YLiTe2 (P-3m1) by HSE06 hybrid DFT -> calculated band gap 1.78 eV